First-principles data

| Crystal | Space group | Case | Functional | Remark | Result |
|---|---|---|---|---|---|
| clean (101̄0)-oriented β-Si₃N₄ surface | - | etch step *NH + HBr(g) → Br (on 1 Si) + *NH-H (HBr splitting its H-Br bond; once the site has reacted with 1 HBr), 1.32 nm² cell | r2SCAN+rVV10 | other bonds change too | μ⊥(TS) − μ⊥(initial surface) per cell, positive toward the vacuum 0.18 e Å |
| amorphous Si₅₂N₅₆H₁₆ (a model of Si-rich SiN:H at 13 at.% H concentration) | - | reaction Si-Si + NH3 → Si-NH2 + H-Si of one molecule with one Si-Si bond, at one 2.6 Å bond picked for a low transition state, with the attacked Si bonded to 2 N and 2 Si, and the leaving Si to 1 N and 3 Si at angles of 109°, 112° and 126° to the bond, with the molecule beside it, before it reacts | r2SCAN+rVV10 | the glass is a bond-switching model | net charge on the attacked Si by Bader partitioning 2.06 e; Bader charge on the leaving Si atom 0.93 e; net Bader charge on the reacting molecule's N -1.31 e; QTAIM charge of the transferred H atom 0.44 e |
| single Sn interstitial in silicon-rich amorphous SiN:H with 13% H content | - | charge +2, mean over cells' lowest sites | DFT-r2SCAN | the glass is a bond-switching model | total spin magnetic moment 0.0 Bohr magnetons |
| beta-Ga₂O₃ | C2/m, #12 | Zn-on-Ga substitution next to a Li-on-Ga substitution, in its lowest form at each charge | DFT-r2SCAN | not checked against measurements | relaxation volume ΔV_rel of the 0 charge state 7.7 Å^3 |
| monoclinic HfO₂ | - | Lu-on-Hf substitution, charge +1, spin 1, about C1 symmetry, nucleus: O with 2 Hf at 2.10 to 2.27 Å and 1 Lu at 2.25 Å, 2.82 Å from the atom with the most spin | r2SCAN on HSE06 geometries | a lower, rearranged state exists | CQ(¹⁷O) -10.4 MHz; integrated spin magnetization in the atom's Voronoi volume 0.657 electrons |
| interstitial oxygen in amorphous indium zinc oxide (In:Zn = 2:1) | - | at a site where it rests at charge 0 as a peroxide ion, with O bonded to In at 2.21 Å, In at 2.37 Å, and O bonded to In at 2.18 Å, In at 2.18 Å, Fermi level at the conduction band minimum, against ½O2 | HISS | a learned potential made the glass; not checked against measurements, and a related check on crystals missed; one site in one model; includes a lasting rearrangement of the glass | defect formation energy E^f[X^q] for q = 0 0.48 eV; defect formation energy E^f[X^q] for q = -2 -1.65 eV |
| Si–N bond-breaking reaction between NH₃ and Si(NHSiH₃)₃-NH₂ (silicon nitride in the cluster approximation) under aqueous conditions | - | 3 further explicit waters, etchant at 1 mol/L, associative path | r2SCAN-D4/SMD//B3LYP-D4 | this method missed its lab check; the change with temperature is unreliable; ωB97M-V's Si-N barriers are far below those from measured etch rates | log₁₀(k_TST/s⁻¹) per bond (80 °C, [etchant] = 1 M) 1.3 |
| InGaZnO₄ | P2/m, #10 | Rh-on-Ga substitution, Ga and Zn ordered in rows, charge -1, spin 1/2, about Cs symmetry, nucleus: In with 6 O at 2.15 to 2.23 Å, 3.63 Å from the atom with the most spin, mean of 2 alike | PBEsol on HSE06 geometries | - | quadrupolar coupling constant CQ of ¹¹⁵In 164 MHz; integrated spin magnetization in the atom's Voronoi volume -0.001 electrons |
| the aqueous cleavage of the Si-O bond of Si(OH)3-OSi(CH3)3 (a cluster model of a silylated oxide or low-k film) by HF with H3O⁺ | - | 3 further explicit waters, etchant at 1 mol/L, its parts already together, associative path | PBE0-D3(BJ)/SMD//B3LYP-D4 | this method missed its lab check | ΔG(separated reactants → reactant complex) at 25 °C 12.8 kJ/mol; ΔG_TS1 vs. isolated reactants (Si–F bond making plus 3 H transfers, T = 25 °C) 66.5 kJ/mol; relative Gibbs energy of intermediate 1 (adduct, 25 °C, separated reactants = 0) 30.3 kJ/mol; ΔG‡(TS2, H transfer) measured from the separated reactants at 25 °C 44.9 kJ/mol; ΔG(IM2) relative to isolated reactants (adduct, T = 25 °C) 37.9 kJ/mol; G(TS3, H transfer) − G(isolated reactants) at 25 °C 42.0 kJ/mol |
| WSi2 | I4/mmm | interstitial Si | r2SCAN + transition-state theory with r2SCAN vibrations | this method missed its lab check on diffusion in compounds | base-10 logarithm of the point-defect diffusivity (cm²/s) at 300 °C for migration within the basal plane -6.0 |
| orthorhombic antipolar Hf₀.₅Zr₀.₅O₂ (space group No. 61, Pbca) containing gallium on 9.38% and phosphorus on 9.38% of its cation sites | - | stress-free, one quasi-random Hf13Zr13Ga3P3O64 cell | r2SCAN+rVV10 | - | Ga effective coordination number 5.0; average bond length of Ga 1.969 Å; Hf effective coordination number 6.5; average bond length of Hf 2.120 Å; Zr effective coordination number 6.4; average bond length of Zr 2.132 Å |
| reaction Al(iPr-amd)Cl* → Al(iPr-amd)* + Cl* on Al-terminated NiAl(100) | - | iPr-amd: N,N'-diisopropylacetamidinate | harmonic transition-state theory on RPBE//rev-vdW-DF2 | - | decadic logarithm of the forward rate coefficient in s⁻¹ at 200 °C 5.2; decadic logarithm of the forward rate coefficient in s⁻¹ at 300 °C 6.5; decadic logarithm of the forward rate coefficient in s⁻¹ at 400 °C 7.4; log10 of the reverse rate constant in s⁻¹ at 300 °C, per site at unit coverages 7.5 |